{"compound": "Mo2Er2C3", "space_group": "C2/m", "method": "r2SCAN", "Im ε_inter at ħω = 0.5 eV": 50, "Im ε_inter at ħω = 0.75 eV": 37, "Im ε_inter at ħω = 1 eV": 35, "Im ε_inter at ħω = 1.25 eV": 29, "Im ε_inter at ħω = 1.5 eV": 22, "Im ε_inter at ħω = 2 eV": 14}
{"compound": "NaPb2RhO6", "space_group": "R3", "method": "r2SCAN", "Im ε_inter at ħω = 3 eV": 4.0, "Im ε_inter at ħω = 5 eV": 3.0}
{"compound": "Eu2NaSe3", "space_group": "Immm", "method": "r²SCAN+rVV10", "Im ε_inter at ħω = 0.5 eV": 3.4, "Im ε_inter at ħω = 0.75 eV": 1.1, "Im ε_inter at ħω = 1 eV": 0.22, "Im ε_inter at ħω = 1.25 eV": 0.21, "Im ε_inter at ħω = 1.5 eV": 1.8, "Im ε_inter at ħω = 2 eV": 1.7}
{"compound": "Ta3Ti4HfN8", "space_group": "R-3m", "method": "r2SCAN", "Im ε_inter at ħω = 0.5 eV": 63, "Im ε_inter at ħω = 0.75 eV": 19, "Im ε_inter at ħω = 1 eV": 9.1, "Im ε_inter at ħω = 1.25 eV": 5.8, "Im ε_inter at ħω = 1.5 eV": 4.7, "Im ε_inter at ħω = 2 eV": 2.9}
{"compound": "NiSc4Ge3", "space_group": "Pmm2", "method": "r2SCAN", "Im ε_inter at ħω = 0.5 eV": 54, "Im ε_inter at ħω = 0.75 eV": 48, "Im ε_inter at ħω = 1 eV": 28, "Im ε_inter at ħω = 1.25 eV": 22, "Im ε_inter at ħω = 1.5 eV": 22, "Im ε_inter at ħω = 2 eV": 14}
{"compound": "MoTe2", "space_group": "C2/m", "method": "r²SCAN+rVV10", "Im ε_inter at ħω = 3 eV": 17, "Im ε_inter at ħω = 5 eV": 11}
{"compound": "MgV6Ge6", "space_group": "P6/mmm", "method": "r2SCAN", "Im ε_inter at ħω = 0.5 eV": 72, "Im ε_inter at ħω = 0.75 eV": 58, "Im ε_inter at ħω = 1 eV": 32, "Im ε_inter at ħω = 1.25 eV": 26, "Im ε_inter at ħω = 1.5 eV": 22, "Im ε_inter at ħω = 2 eV": 18}
{"compound": "Pd6Ca2GeB", "space_group": "R-3m", "method": "r2SCAN", "Im ε_inter at ħω = 3 eV": 8.2, "Im ε_inter at ħω = 5 eV": 4.8}
{"compound": "La2PS", "space_group": "P4/mmm", "method": "r²SCAN+rVV10", "Im ε_inter at ħω = 0.5 eV": 7.1, "Im ε_inter at ħω = 0.75 eV": 2.9, "Im ε_inter at ħω = 1 eV": 1.0, "Im ε_inter at ħω = 1.25 eV": 0.59, "Im ε_inter at ħω = 1.5 eV": 0.71, "Im ε_inter at ħω = 2 eV": 2.8}
{"compound": "BaLaCu2As2", "space_group": "P-3m1", "method": "r2SCAN", "Im ε_inter at ħω = 3 eV": 9.1, "Im ε_inter at ħω = 5 eV": 8.2}
{"compound": "Mg5Ca2As3N2", "space_group": "I4/mmm", "method": "r2SCAN", "Im ε_inter at ħω = 3 eV": 3.0, "Im ε_inter at ħω = 5 eV": 9.5}
{"compound": "ScPd4In3", "space_group": "I4/mmm", "method": "r2SCAN", "Im ε_inter at ħω = 3 eV": 11, "Im ε_inter at ħω = 5 eV": 8.2}
{"compound": "Y6GeC2S3", "space_group": "C2/m", "method": "r2SCAN", "Im ε_inter at ħω = 3 eV": 5.6, "Im ε_inter at ħω = 5 eV": 6.8}
{"compound": "RhRuKAs2", "space_group": "I-4m2", "method": "r2SCAN", "Im ε_inter at ħω = 0.5 eV": 5.4, "Im ε_inter at ħω = 0.75 eV": 1.6, "Im ε_inter at ħω = 1 eV": 3.7, "Im ε_inter at ħω = 1.25 eV": 7.2, "Im ε_inter at ħω = 1.5 eV": 12, "Im ε_inter at ħω = 2 eV": 13}
{"compound": "Pd7Sc", "space_group": "Fm-3m", "method": "r2SCAN", "Im ε_inter at ħω = 3 eV": 10, "Im ε_inter at ħω = 5 eV": 8.4}
{"compound": "Ga3Mg3Sc2", "space_group": "Pm", "method": "r2SCAN", "Im ε_inter at ħω = 3 eV": 16, "Im ε_inter at ħω = 5 eV": 7.2}